formula, space group, case, method, remark, result
ZnB2CSi, Pmn21, -, DFT (LDA), -, V/N 12 A^3/atom
ordered Sc0.5Al0.5N(11-20) slab, P3m1, 6.7 Å film, DFT (PBEsol), -, mean nearest-neighbour distance 1.889 angstrom; z_max − z_min of the slab's atomic positions 5.226 angstrom; closest atom–atom distance 1.814 angstrom
MgCd2Se3, P6_3mc, -, revPBE, -, calculated energy band gap 1.1 eV
defect chalcopyrite ZnGa2S4, I-4, "neutral S interstitial, 35-atom cell, from the pure elements", DFT (PBEsol), -, defect formation enthalpy ΔH_f 1.9 eV
ordered CdSe0.5Te0.5(11-20) slab, R3m, 6.7 Å film, DFT (PBEsol), -, surface energy 0.3 J/m^2
TiCoNi2Al2(010) slab, Amm2, 8.1 Å film, DFT (PBEsol), -, surface energy 2.0 J/m^2
NbC, -, "slab cut parallel to the (001) plane, about 9 Å thick", DFT (PBE), -, average DOS within approximately ±0.2 eV of the Fermi level 0.406 states/eV per atom
ZrSnS4, Imma, -, HSE06@PBE, "doubtful: the step to a band edge, which was taken from another method's bands, may not hold here", calculated energy band gap 1.2 eV
AlCl3, C2/m, "Zn(Al), under -1.5% of biaxial strain in the (001) plane, 12.5% Zn", PBEsol+D3(BJ), "doubtful: the moment doesn't fit the electron count, so bands are partly filled on this k-mesh", total spin moment per cell 0.740 μB; max. atomic spin moment m_s 0.076 μB
Ga2BAs3, Imm2, -, DFT (r2SCAN), -, "calculated direct gap E_g,dir 0.924 eV"
Heusler ScAu2In(110) slab, -, 9.5 Å film, r2SCAN+rVV10, -, calculated energy band gap 0.0 eV
fcc Co(001) slab, -, 8.8 Å film, vdW-DF-cx, -, average DOS within approximately ±0.2 eV of the Fermi level 1.202 states/eV per atom; degree of spin polarisation around E_F -74.24 %; max. atomic spin moment m_s 1.817 μB